First-principles data

Task: estimate the r2SCAN meta-GGA result for VNi2Zn (space group P4/mmm).
Answer: Eliashberg coupling constant λ 0.29, proportion of the total e-ph coupling strength λ carried by the three lowest-lying branches 30 %, critical temperature for superconductivity 0.00 K, T_c^aniso 0.36 K, renormalized Sommerfeld coefficient γ_0(1 + λ_ep) 6.9 mJ/(K² mol of formula units) and density of states at the Fermi level for both spins 0.57 per eV per atom

Task: estimate the r2SCAN meta-GGA result for CaSnB2S6 (space group R-3) (at 300 K).
Answer: median mean free path of heat-carrying phonons 29 nm, median v_g of heat-carrying phonons 2.6 km s⁻¹ and median relaxation time τ of the heat carriers 9.6 ps

Task: estimate the r²SCAN+U result for CoP2O6 (space group #15).
Answer: first moment of the normalized phonon density of states 524 cm-1, Debye temperature Θ_D based on the mean phonon frequency ⟨ω⟩ 1006 K, max. phononic bandgap width 94 cm-1, ZPE 97.5 meV atom⁻¹ and constant-volume specific heat capacity at 298 K 0.651 kJ/(kg K)

Task: estimate the r2SCAN meta-GGA result for monticellite (CaMgSiO4) (space group Pnma) (remark: without LO-TO splitting).
Answer: ω_max(Γ) 966 cm-1

Task: estimate the r²SCAN+rVV10 result for CsTmSiS4 (space group #19) (at 600 K).
Answer: third-order force as a percentage of the second-order force for classical thermal displacements 24, percentage share of four-phonon interactions in the scattering of heat-conducting phonons 18 and coherence contribution to lattice thermal conductivity in percent 27

Task: estimate the r²SCAN+U and PBEsol+U result for BaLa2FeS5 (space group #140).
Answer: total (electronic + ionic) dielectric constant 59.9

Task: estimate the r2SCAN meta-GGA result for MoSBr (space group #216).
Answer: constant-volume specific heat capacity at 298 K 0.318 kJ/(kg K)

Task: estimate the r2SCAN meta-GGA result for La2ZnPtO6 (space group P21/c).
Answer: average vibrational frequency of the lanthanum atoms 130 cm-1, average vibrational frequency of the zinc atoms 182 cm-1, average vibrational frequency of the platinum atoms 192 cm-1 and average vibrational frequency of the oxygen atoms 396 cm-1

Task: estimate the r²SCAN+rVV10 result for CaMg2BiAs (space group #156) (at 600 K).
Answer: frequency at 50% cumulative lattice thermal conductivity for 100 nm grains 47 cm-1 and frequency at 90% cumulative lattice thermal conductivity for 100 nm grains 125 cm-1

Task: estimate the r2SCAN meta-GGA result for MgTa2O6 (space group #60).
Answer: formation energy per atom -3.14 eV per atom

Q: What does r2SCAN meta-GGA give for Cu2TiSe3 (space group C2/m)?
A: The root-mean-square displacement of Cu along one axis at 298 K is 0.115 Å, the root-mean-square displacement of Ti along one axis at 298 K is 0.091 Å and the root-mean-square displacement of Se along one axis at 298 K is 0.092 Å.

Task: estimate the r²SCAN + SOC result for electrons in Ba2PrSbO6 (space group Fm-3m).
Answer: Seebeck coefficient S at T = 900 K and doping concentration 1e+18 cm⁻³ -631 μV/K, Seebeck coefficient S at T = 900 K and doping concentration 1e+19 cm⁻³ -436 μV/K, Seebeck coefficient S at T = 900 K and doping concentration 1e+20 cm⁻³ -263 μV/K and Seebeck coefficient S at T = 900 K and doping concentration 1e+21 cm⁻³ -128 μV/K

Q: What does r2SCAN meta-GGA give for PdAuF5 (space group #2)?
A: The highest phonon frequency ω_max is 614 cm-1 and the highest LO phonon frequency at Γ is 614 cm-1.

Task: estimate the r²SCAN+rVV10 and r²SCAN result for Ag6TaVS8 (space group P-4m2) (remark: signs depend on the cell's orientation).
Answer: d15 -7.8 pC/N and d31 -4.0 pC/N

Task: estimate the r2SCAN meta-GGA result for CsH2AsO4 (space group Fdd2) (at 300 K).
Answer: median speed of heat-carrying phonons along the highest-κ direction 1.4 km s⁻¹ and median lifetime of the phonons responsible for heat conduction along the easiest heat-flow direction 3.5 ps

Q: What does r2SCAN meta-GGA give for BiAlO3 (space group #54) (at 600 K)?
A: The frequency ω at which the normalized cumulative κ_L reaches 50% is 57 cm-1 and the frequency ω at which the normalized cumulative κ_L reaches 90% is 380 cm-1.

Task: estimate the r2SCAN meta-GGA result for Ba6Fe8S15 (space group #87).
Answer: constant-volume specific heat capacity at 298 K 0.382 kJ/(kg K)

Q: What does r²SCAN + SOC give for Ca3W2N6 (space group I4/mmm) (remark: The undoped crystal's own electrons and holes change the coefficient by 10 μV/K or more up to 10²¹ per cm³ at 300 K, up to 10²¹ at 600 K and up to 10²¹ at 900 K, and the second set's often at heavier doping and lower temperature too. Those values hang on the overlap, and on giving electrons and holes the same relaxation time. r2SCAN can close a real gap. HSE06 gives these bands no gap)?
A: The intrinsic carrier concentration at 300 K is 7.6e+20 cm^-3, the intrinsic carrier concentration at 600 K is 7.7e+20 cm^-3 and the intrinsic carrier concentration at 900 K is 8e+20 cm^-3.

Task: estimate the r2SCAN meta-GGA result for NaInSi2O6 (space group C2/c) (at 600 K).
Answer: median mean free path of heat-carrying phonons 3.4 nm, median v_g of heat-carrying phonons 3.2 km s⁻¹ and median relaxation time τ of the heat carriers 1.2 ps

Q: What does HSE06 + SOC give for AgIrS2 (space group #11)?
A: The relaxation-time-normalized electrical conductivity of the undoped crystal at 900 K is 0.00028 ×10¹⁸ per Ω m s.

Q: What does r²SCAN + SOC give for conduction electrons in Tl2CdSnTe4 (space group #121) (remark: The undoped crystal's own electrons and holes change the coefficient by 10 μV/K or more up to 10¹⁸ per cm³ at 600 K and up to 10¹⁹ at 900 K, and the second set's often at heavier doping and lower temperature too. Those values hang on the gap, and on giving electrons and holes the same relaxation time. r2SCAN usually makes a gap too narrow. HSE06 gives these bands a gap of 0.68 eV)?
A: The maximum power factor divided by relaxation time at 300 K is 11 ×10¹⁰ W/(m K² s), the maximum power factor divided by relaxation time at 600 K is 30 ×10¹⁰ W/(m K² s) and the maximum power factor divided by relaxation time at 900 K is 47 ×10¹⁰ W/(m K² s).

Q: What does r2SCAN meta-GGA give for GeTa(PO4)3 (space group R3c)?
A: The Kurtz–Perry effective second-harmonic generation coefficient d_KP is 1.22 pm/V, the largest second-harmonic generation d coefficient for all-parallel polarisations is 2.03 pm/V and the Miller's ratio is 0.167 pm/V.

Task: estimate the r2SCAN meta-GGA result for AgCu4(AsO4)3 (space group #15).
Answer: constant-volume specific heat capacity at 298 K 0.482 kJ/(kg K)

Task: estimate the r2SCAN meta-GGA result for Cu2TeS3 (space group Cc).
Answer: dimensionless Fröhlich coupling strength for electrons 0.375, binding energy of the electron polaron 8.8 meV, conduction-band polaron mass 0.58 m_0, α_h 0.611, hole-polaron binding energy E_b 14 meV and m_pol (holes) 1.6 m_0

Task: estimate the r²SCAN+U and HSE06 result for NiCoP2O7 (space group #5).
Answer: highest thickness-shear piezoelectric coupling K² 7.4 %, largest effective e_31 of a substrate-clamped film 1.03 C/m² and highest piezoelectric harvester figure of merit 9.7 GPa

Q: What does r²SCAN and r²SCAN+rVV10 give for WSe2 (space group #187) (remark: signs depend on the cell's orientation)?
A: The Pockels tensor component r22 (electronic part) is 0.37 pm/V.

Task: estimate the r2SCAN meta-GGA result for Ba3Y(BO3)3 (space group #148) (remark: without LO-TO splitting).
Answer: ω_max(Γ) 1283 cm-1

Task: estimate the r²SCAN + SOC result for conduction electrons in Mg2Ta2O7 (space group #2).
Answer: maximum power factor divided by relaxation time at 300 K 13 ×10¹⁰ W/(m K² s), maximum power factor divided by relaxation time at 600 K 24 ×10¹⁰ W/(m K² s) and maximum power factor divided by relaxation time at 900 K 24 ×10¹⁰ W/(m K² s)

Q: What does r²SCAN + SOC give for conduction electrons in PtS2 (space group #166) (remark: The undoped crystal's own electrons and holes change the coefficient by 10 μV/K or more up to 10¹⁸ per cm³ at 900 K, and the second set's often at heavier doping and lower temperature too. Those values hang on the gap, and on giving electrons and holes the same relaxation time. r2SCAN usually makes a gap too narrow. HSE06 gives these bands a gap of 1.55 eV)?
A: The Seebeck coefficient S at T = 300 K and doping concentration 1e+18 cm⁻³ is -626 μV/K, the Seebeck coefficient S at T = 300 K and doping concentration 1e+19 cm⁻³ is -428 μV/K, the Seebeck coefficient S at T = 300 K and doping concentration 1e+20 cm⁻³ is -236 μV/K and the Seebeck coefficient S at T = 300 K and doping concentration 1e+21 cm⁻³ is -85 μV/K.

Q: What does r2SCAN meta-GGA give for TiAl3-type TaPd3 (at 600 K) (remark: metallic, and in good metals electrons carry most of the heat; by r2SCAN, their part is 74 W/(m K) at 300 K; the lattice part leaves out scattering by electrons, so may be too high)?
A: The phonon thermal conductivity is 5.0 W m-1 K-1, the κ_L (isotopically pure) is 5.0 W m-1 K-1, the κ_ph with boundary scattering for 100 nm grains is 4.3 W m-1 K-1, the lattice thermal diffusivity α_L is 1.8 mm²/s, the C_V is 2.70 MJ/(m³ K) and the heat-capacity-weighted mean anharmonic linewidth relative to frequency (%) is 1.8.

Task: estimate the r2SCAN meta-GGA result for Cu4In3AlSe8 (space group P1) (remark: signs depend on the cell's orientation).
Answer: d21 0.1 pC/N, d22 0.0 pC/N, d23 -0.1 pC/N, d24 0.0 pC/N, d25 -2.5 pC/N and d26 -2.6 pC/N

Q: What does r²SCAN + SOC give for conduction electrons in BiMg2O2(AsO4) (space group #63)?
A: The Seebeck coefficient S at T = 600 K and doping concentration 1e+18 cm⁻³ is -663 μV/K, the Seebeck coefficient S at T = 600 K and doping concentration 1e+19 cm⁻³ is -464 μV/K, the Seebeck coefficient S at T = 600 K and doping concentration 1e+20 cm⁻³ is -267 μV/K and the Seebeck coefficient S at T = 600 K and doping concentration 1e+21 cm⁻³ is -77 μV/K.